DFT results

compound & space group & system & functional & remark & result \\
\hline
H loss from adsorbed CH$_{3}$CH$_{2}$I to give CH$_{3}$CHI* and H* on Mo(110) after preadsorption of 2.3 C5H5 per nm² & - & 1.75 nm² cell & harmonic transition-state theory on optB88-vdW//rev-vdW-DF2 & the same calculation in rev-vdW-DF2 missed its lab check on clean surfaces' barriers; only an estimate, as no saddle converged; may be too fast, as any rise to the separated fragments isn't counted; a reactant or product has no intact minimum; further bonds break past the saddle & log10(k$_{f}$/s⁻¹) at 200 °C 9.3; log10(k$_{f}$/s⁻¹) at 300 °C 9.8; log10(k$_{f}$/s⁻¹) at 400 °C 10.2 \\
N on O's site with added H near the interface of amorphous Al2O3 on amorphous InGaZnO4 & - & 2.5 Å into the amorphous InGaZnO4 from interface 1 & HISS & one site in one model; includes a wider rearrangement of the stack; the passivant doesn't stay bonded at the defect; an unsure charge correction; not checked against measurements & energy change on passivation, atoms exchanged with H$_{2}$ molecules, Fermi level at midgap of amorphous InGaZnO$_{4}$ (negative if exothermic) -1.85 eV \\
O vacancy close to the GaN(0001)/Al$_{2}$SiO$_{5}$ interface & - & 0.8 Å into the amorphous Al2SiO5 from interface 1, the Ga face, (0001), of GaN against Al2SiO5, at a site bonded to 2 Al + 1 Ga & TASK & one site in one model; the same calculation in HSE06 missed its lab check & +1/0 CTL relative to the GaN VBM 2.22 eV \\
Rh(C2H4)2(acac) adsorbed on Rh(211) precovered with 5.6 CH3 per nm² & - & 1.78 nm² cell, acac: acetylacetonate & rev-vdW-DF2 & - & net charge of the adsorbed species by Bader analysis -0.26 e; ΔWF on adsorption -0.47 eV; ω$_{max}$ of the adsorbate (harmonic) 3105 cm^-1 \\
amorphous In-Ga-Zn oxide (In:Ga:Zn = 1:1:2) & - & Zn atom (bonded to 4 O; to 5 O without the defect; 2.35 Å from the defect) at an O vacancy with one H 4.3 Å away (charge -1; as H on metal; the missing O was bonded to 2 In and 2 Zn; the metals nearest to the vacant site are In at 1.7 Å, Zn at 1.9 Å, Zn at 2.0 Å, Zn at 2.6 Å and Zn at 3.3 Å) & LAK on r²SCAN geometries & such values missed their lab check; a learned potential made the glass; it may ionize in a larger cell; metals trap two of the electrons, and in HSE06 such forms are almost never as stable as charge +1; includes a lasting rearrangement of the glass & ⁶⁷Zn quadrupolar coupling constant C_Q 31.4 MHz \\
hydroxylated α-cristobalite SiO$_{2}$(101) (single silanols, 4.9 OH/nm²) & - & band of the Si-O stretch of OH bonded to Si (mixed with the motion of the slab's own bonds; one mode per cell) at the reacting site before the step O-HfCl3* + H2 → O-HfHCl2* + HCl (earlier: HfCl4 binds at O-H and loses Cl as HCl), 1.6 nm² cell & HSE06-D3(BJ) & such values missed their lab check in r2SCAN+rVV10 & ν̃_harm 944 cm^-1 \\
HfSiO4 & I41/amd & Si on Hf's site, net spin 1 μB at charge -1 and 0 μB at charge -2 & HSE06 & such energies were too low in their lab check & photon energy of vertical emission on electron capture at charge -1, if radiative 0.35 eV; vertical absorption energy for exciting an electron from the defect at charge -2 to the conduction band 3.49 eV; vertical emission energy for radiative hole capture at charge state -2 3.76 eV; vertical excitation energy from the VBM to the defect level, initial charge state -1 6.89 eV \\
HfZrO4 & Pc & Ta on Hf's site next to interstitial H, net spin 1 μB at charge +1 and 0 μB at charge 0, in a metastable form at charge +1 & DD-r²SCAN + one-dimensional multiphonon theory with HSE06 coupling & one charge is never the lowest (negative U); a lower electronic state was found; one vibration describes it poorly; other routes probably dominate; near or past the s-wave limit, so it only shows fast capture; such values missed their lab check badly, and real capture can be far faster & direct NMP electron capture cross section, 300 K, charge state +1 7.9e-14 cm² \\
amorphous Ga-Zn mixed oxide with a molar Ga-to-Zn ratio of 2:1 & - & Zn atom (bonded to 4 O; 3.34 Å from the defect) at interstitial H (charge +1; as a hydroxyl; nearest metals Ga at 2.2 Å, Ga at 2.4 Å, Ga at 2.6 Å, Ga at 3.1 Å and Zn at 3.3 Å) & LAK on r²SCAN geometries & such values missed their lab check; a learned potential made the glass & ⁶⁷Zn quadrupolar coupling constant C_Q 16.7 MHz \\
N interstitial near the amorphous HfO$_{2}$/amorphous InGaZn$_{4}$O$_{7}$ interface & - & 0.6 Å into the amorphous HfO2 from interface 2, bonded to 3 O at charge +5, bonded to 1 Hf + 1 In + 1 O + 1 Zn at charge -1, Fermi level at the VBM of amorphous InGaZn4O7, against N2 molecules & r²SCAN & one site in one model; includes a wider rearrangement of the stack; the defect moves or rebonds away from this site; not converged with the cell's size; not checked against measurements & E^f (q = -1) 5.06 eV \\
the aqueous cleavage of the Si-F bond of Si(SiH3)3-F (a cluster model of silicon after a halogen's etch) by water & - & no further explicit waters, etchant at 1 mol/L, direct path with no adduct & ωB97M-V/C-PCM//B3LYP-D4 & this method missed its lab check & free energy of the pre-reaction complex with respect to the isolated reactants at 25 °C 10.7 kJ mol⁻¹; ΔG(separated reactants → TS, 25 °C) for concerted Si–O formation, Si–F cleavage and H transfer 130.6 kJ mol⁻¹; product-complex free energy at 25 °C, referenced to the free reactants 32.6 kJ mol⁻¹ \\
amorphous Ga-Zn mixed oxide with a molar Ga-to-Zn ratio of 1:5 & - & 10 non-hydroxyl O atoms (those within 4 Å of the defect) at interstitial H (charge -1; as a hydroxyl; nearest metals Zn at 2.3 Å, Zn at 2.4 Å, Zn at 2.5 Å, Ga at 2.5 Å and Zn at 2.7 Å) & r²SCAN & not checked against measurements; a learned potential made the glass; metals trap two of the electrons, and in HSE06 such forms are almost never as stable as charge +1; includes a lasting rearrangement of the glass; without the cell's charged background, about 0.2 eV higher per unit of positive charge & mean initial-state O 1s core-level shift (CLS) in binding energy vs. the same atoms without the defect -0.07 eV \\
rutile SnO2 & P42/mnm & Rh on Sn's site, charge 0, spin 1/2, about D2h symmetry, nucleus: Sn with 6 O at 2.06 to 2.07 Å, 4.76 Å from the atom with the most spin, mean of 4 alike & PBEsol on HSE06 geometries & the isotropic part lacks core polarization & ¹¹⁹Sn isotropic hyperfine parameter 2.46 MHz; anisotropic ¹¹⁹Sn hyperfine coupling constant b (A∥ = a + 2b) -0.30 MHz \\
splitting of surface-bound HF into adsorbed fluorine and hydrogen atoms on Al-terminated Ni$_{2}$Al$_{3}$(10$\bar{1}$1) & - & - & optB88-vdW//rev-vdW-DF2 & the same calculation in rev-vdW-DF2 missed its lab check & forward activation barrier from the adsorbed reactant 0.06 eV; TS energy vs. gas-phase reactant -0.32 eV \\
SnS$_{2}$ monolayer supported on a polar α-In$_{2}$Se$_{3}$-like Al$_{2}$Se$_{3}$ monolayer & - & 1×1 on 1×1 cells, the polar layer strained to fit, as the polar layer's dipole switches from away from SnS2 to toward it & HSE06 on r²SCAN+rVV10 geometries & not checked against measurements; rough, as the gap is nearly or fully closed & change in conduction band offset (SnS$_{2}$ CBM minus polar-layer CBM) -1.867 eV; change in the atom-averaged electrostatic potential difference V(SnS$_{2}$) − V(polar layer) 1.943 V \\
Pd$_{2}$Si & P$\bar{6}$2m & solute In atoms, rich limits set by the pure elements or spontaneous vacancies, ignoring other compounds & PBEsol on r²SCAN geometries & not checked against measurements & activation energy for interstitial diffusion at equilibrium under Pd-rich conditions, referenced to the most stable site 5.01 eV; activation energy for interstitial diffusion at equilibrium under Si-rich conditions, referenced to the most stable site 3.46 eV \\